| Crystal | Space group | System | Method | Remark | Result |
|---|---|---|---|---|---|
| ZrMnGe (0 0 1) surface | Pnma, orthorhombic | - | r2SCAN | - | surface energy 2.02 J/m2 |
| scandium(III) sulfide (Sc₂S₃) | Fddd, orthorhombic | (0 0 1) face | r2SCAN | - | surface energy 0.59 J/m2 |
| Li₂MgFeO₄ | C222₁, orthorhombic | - | r2SCAN+U | - | formation energy -2.15 eV/atom |
| Ga2RuO5 | Cmcm | - | r2SCAN | - | net magnetic moment 0.00 μB/atom |
| Th₂ReTe | R-3m, rhombohedral | - | r2SCAN+rVV10 | - | density 11.12 g/cm³; cohesive energy 6.31 eV/atom; states at Fermi level 0.597 per eV per atom |
| Pd₆Cu₂Au | P4₂/mnm, tetragonal | - | PBEsol+DMFT at 600 K with a fixed double counting | - | magnetic ions' share of the states at the poorer edge of the gap by DMFT, taken as 0 if there is no gap or a wide band sets it 0.00 % |
| La₆NbNi | Imma, orthorhombic | - | r2SCAN | - | density 6.29 g/cm³; energy above competing phases 40 meV/atom; cohesive energy 4.38 eV/atom; states at Fermi level 0.98 per eV per atom |
| HfRuTaO₇ | Immm, orthorhombic | - | r2SCAN+rVV10 | - | volume 12.8 Å³/atom |
| FeMoO4 | I41md | - | r2SCAN+U | - | largest atomic moment 3.98 μB; magnetisation 0.00 T; lead of parallel spins over the best other order -105 meV per magnetic atom |
| AgHgSiF₇ (1 1 4) surface | I2₁2₁2₁, orthorhombic | - | r2SCAN | perhaps lowered by a distortion | surface energy 0.25 J/m2 |
| Mg₃Ni₃Fe₂O₉ | P31m, trigonal | - | r2SCAN+U | - | volume 9.7 Å³/atom |
| RuOI₂ | Immm, orthorhombic | - | r2SCAN+rVV10 | - | formation energy -0.48 eV/atom |